Computed values

Compound	Symmetry	Case	Theory	Remark	Result
O interstitial at the Σ3 (111)[1-10] symmetric tilt grain boundary in CsCl-type RuAl	-	1 solute atom per 0.62 nm²	r2SCAN	not checked against measurements; the fracture surfaces are metastable	Rice-Wang change in the work of separation per solute atom (negative if embrittling) (solute at its most stable site on either fracture surface) -1.33 eV; change in the work of separation per area (solute at its most stable site on either fracture surface) -0.35 J/m²; free-surface segregation energy from an interstitial site in bulk RuAl (negative if bound) (solute at its most stable site on either fracture surface) -1.95 eV
CoCl2(10-14) slab	-	reaction CoH2* → Co vacancy + CoH2(g) at a top Co atom (originally bonded to 5 Cl), 1.49 nm^2 surface supercell	RPBE//r2SCAN+rVV10	not checked against measurements; a state may be metastable; includes a rearrangement of the surface	desorption energy of the etch product 2.36 eV
a-InGaZnO4 cooled at a rate of 270 × 10¹² K/s	-	Zn atom (bonded to 4 O; 3.89 Å from the defect) at an O vacancy holding one H (charge -1; as H on metal; the missing O was bonded to 1 In, 1 Ga and 2 Zn; nearest metals Zn at 1.8 Å, In at 2.0 Å, Ga at 2.2 Å, Zn at 2.3 Å and In at 3.4 Å)	HSE06 on r2SCAN geometries	such values missed their lab check; a learned potential made the glass; it may ionize in a larger cell; metals trap two of the electrons, and in HSE06 such forms are almost never as stable as charge +1; includes a lasting rearrangement of the glass	quadrupole coupling C_Q of ⁶⁷Zn 31.1 MHz
free-standing 2H-MoTe2 monolayer with Pt at the Mo site	-	-	r2SCAN+rVV10	such values missed their lab check	transition level above valence band (+2/+1) -0.34 eV; transition level below conduction band (+2/+1) 1.51 eV; transition level relative to the vacuum level (+2/+1) -5.41 eV; transition level above valence band (+1/0) 0.22 eV; transition level below conduction band (+1/0) 0.95 eV; transition level relative to the vacuum level (+1/0) -4.85 eV
gas-phase reaction HfCl(OiPr)3 → HfCl(OiPr)2 + OiPr	-	-	a collision-limit estimate on CCSD(T)//PBE0-D3(BJ)	not checked against measurements	log10 of an upper bound on the high-pressure rate constant in s⁻¹ (200 °C) -37.5; log10 of an upper bound on the high-pressure rate constant in s⁻¹ (300 °C) -27.4; log10 of an upper bound on the high-pressure rate constant in s⁻¹ (400 °C) -20.3
cubic aluminum arsenide	F-43m, cubic	30-degree Shockley partial, Burgers vector 1/6⟨112⟩, line along ⟨110⟩, glide plane (111), core structure: glide set, with its core atoms paired along the line, dipole array with cores 19 Å apart	r2SCAN	the same calculation in HSE06 missed its lab check	highest filled level above the bulk valence band (over both cores, with a bulk gap of 1.81 eV) 0.68 eV; lowest empty level above the bulk valence band (over both cores, with a bulk gap of 1.81 eV) 1.40 eV
a-WO3 with 4.1 OH/nm² (W native oxide model)	-	reaction O-H* + HfCp2Me2 → O-Hf(C5H5)Me2* + CpH (HfCp2Me2 = bis(cyclopentadienyl)dimethylhafnium), simulation cell cross-section 1.46 nm²	HSE06-D3(BJ)//r2SCAN+rVV10	r2SCAN+rVV10 missed its lab check on barriers; a higher saddle may lie on the way; an unconfirmed saddle; one patch of a glass that a learned potential made	activation barrier (from the adsorbed state) 1.03 eV; transition-state energy (relative to the separated reactants) 0.17 eV
the reaction C2H2* → CHC* + H* on Al/Ni-terminated NiAl(110) precovered with 3.2 I per nm²	-	0.94 nm² cell	RPBE//rev-vdW-DF2	the barrier may be too high, as the path starts above the reactants' lowest state	activation barrier from the adsorbed reactant 1.67 eV; reverse activation barrier from the separately adsorbed products 1.00 eV; energy of the transition state less that on the clean surface, both relative to the gas 0.02 eV
wurtzite-type Ga0.75Sc0.25N with aluminum substituted on 16.7% of the cation sites	-	zero external stress, random alloy modelled by one Ga28Sc12Al8N48 SQS, no domain walls	PBEsol	the same calculation in r2SCAN+rVV10 missed its lab check	piezoelectric constant d33 10.6 pm/V; piezoelectric constant d31 -4.2 pm/V; piezoelectric constant d15 -3.4 pm/V; piezoelectric constant d33,f of a clamped film (along c) 6.63 pm/V
H2 adsorbed on Ru(0001) precovered with 5.9 C2H5 per nm²	-	1.02 nm² cell	rev-vdW-DF2	this method missed its lab check on clean surfaces; a stray imaginary mode, so a lower structure may lie near; an adsorbed state may be short-lived; it may split as it lands; it binds differently on the clean surface	change in adsorption energy from the clean surface (positive if weaker) 0.45 eV
Ca (single atom) / pristine free-standing graphene	-	where the atom settles on the sheet	r2SCAN+rVV10	the spin state depends on the k-mesh	Hirshfeld moment of Ca 0.89 μB; net spin moment 1.62 μB
the gas-phase reaction [AlH2Et]2 → 2 AlH2Et	-	-	a collision-limit estimate on PBE0-D3(BJ)	not checked against measurements	log10 of an upper bound on the high-pressure rate constant in s⁻¹ (200 °C) 2.3; log10 of an upper bound on the high-pressure rate constant in s⁻¹ (300 °C) 5.4; log10 of an upper bound on the high-pressure rate constant in s⁻¹ (400 °C) 7.6
isolated neutral Se–Tl diatomic system	-	lowest electronic state found, positive when Tl carries the partial positive charge	scalar-relativistic r2SCAN	-	dipole moment (1.4 Å apart) 0.10 D; dipole moment (1.5 Å apart) 0.39 D; dipole moment (1.6 Å apart) 0.70 D; dipole moment (1.8 Å apart) 1.41 D; dipole moment (2 Å apart) 2.17 D; dipole moment (2.2 Å apart) 2.94 D
wurtzite GaN	P63mc	Al on Ga's site next to a vacancy of Ga, charge 0, spin 3/2, about Cs symmetry, nucleus: Ga with 4 N at 1.91 to 1.96 Å, 3.83 Å from the atom with the most spin, mean of 2 alike	PBEsol on HSE06 geometries	the sign means little, as η is near 1	quadrupole coupling eQVzz/h of ⁶⁹Ga 8.80 MHz
cubic carbon	Fd-3m, cubic	cleavage along the (110) plane, split where the atomic layer spacing is 1.26 Å	r2SCAN	on a k-mesh that may miss the band edges	calculated band gap (rigidly separated, far apart) 0.00 eV
a 4-atom Mo cluster on hydroxylated α-Al2O3(0001), with 15.3 bridging OH per nm²	-	unreacted with the surface	PBEsol	the same calculation in r2SCAN+rVV10 missed its lab check; the flat form isn't level	energy of the heaped or upright form less the flat-lying form -0.11 eV
reaction Me-amd* + HI* → HMe-amd* + I* on Rh(111)	-	HMe-amd: N,N'-dimethylacetamidine, Me-amd: N,N'-dimethylacetamidinate	harmonic transition-state theory on r2SCAN+rVV10//rev-vdW-DF2	the same calculation in rev-vdW-DF2 missed its lab check on barriers; the slab's lower magnetic state isn't used	log10 of the forward rate constant in s⁻¹ (200 °C, per site at unit coverages) 10.3; log10 of the forward rate constant in s⁻¹ (300 °C, per site at unit coverages) 10.5; log10 of the forward rate constant in s⁻¹ (400 °C, per site at unit coverages) 10.7; log10 of the backward rate constant in s⁻¹ (300 °C, per site at unit coverages) -4.5
amorphous Si3N4 with 4.3 NH2 and 4.3 NH per nm²	-	reaction [C5H7O2]* + Mo(C6H6)2 → [C5H7O2]Mo(C6H6)* + C6H6 at a full inhibitor layer of acetylacetone (enol) (bound by Hacac + NH2* → C5H7O2* + NH3; 3.4 per nm²), less one molecule per cell,, 1.16 nm² cell	HSE06-D3(BJ)//r2SCAN+rVV10	not checked against measurements; a structure isn't fully relaxed; from a constrained structure, not a true saddle; its edge-sharing tetrahedra may be unusually reactive; one patch of a glass that a learned potential made; the slab has a lower form	transition-state energy (relative to the separated reactants) 0.93 eV
reaction TiCpCl2* → TiCpCl* + Cl* on Si-terminated C49-TiSi2(021) (axes a < c < b)	-	-	RPBE//rev-vdW-DF2	the surface itself rearranges; a much lower path may exist	activation barrier from the adsorbed reactant 0.61 eV
In-Zn-O in the amorphous phase (In:Zn at. ratio 1:2)	-	O atom (bonded to 4 Zn at 1.89 to 2.03 Å), sample 2, generated by quenching, no defect introduced	LAK on r2SCAN geometries	such values missed their lab check; a learned potential made the glass	quadrupole coupling C_Q of ¹⁷O 1.08 MHz
amorphous HfO2 with 6.7 OH per 100 Å² of surface	-	WCl5 adsorbed, simulation cell cross-section 1.19 nm²	transition-state theory on rev-vdW-DF2//r2SCAN+rVV10	not checked against measurements; includes a rearrangement of the surface; one patch of a glass that a learned potential made	Arrhenius activation energy of molecular desorption (250 °C) 2.47 eV; log10 of the rate constant of molecular desorption in s⁻¹ (150 °C) -11.3; log10 of the rate constant of molecular desorption in s⁻¹ (250 °C) -5.7; log10 of the rate constant of molecular desorption in s⁻¹ (350 °C) -1.9; log10 of the rate constant of molecular desorption in s⁻¹ (450 °C) 0.9
cubic copper	Fm-3m, cubic	sheared along [11-2] on (111), cell otherwise free to relax	r2SCAN	-	shortest Cu-Cu distance (among the unstrained crystal's neighbours, at the highest stress) 2.48 Å; longest Cu-Cu distance (among the unstrained crystal's neighbours, at the highest stress) 2.66 Å
cyclo[CCHCHCHCH]* → CHCHCHCHC* on the Al/Rh-terminated (110) surface of RhAl	-	-	optB88-vdW//rev-vdW-DF2	the same calculation in rev-vdW-DF2 missed its lab check; the saddle has no imaginary mode on a rigid slab	activation barrier from the adsorbed reactant 1.17 eV
a Si dangling bond (backed by three C) near the interface of nitrided SiO2 on the polar faces of 4H-SiC	-	0.7 Å into the 4H-SiC from interface 1, the Si face, (0001), of 4H-SiC against nitrided SiO2, total charge 0, reaction: Si• + HF → Si-F + H	r2SCAN+rVV10	one path at one site in one model; the reactants have a lower arrangement; the products have a lower arrangement; not checked against measurements	reaction energy (final less initial state) -0.11 eV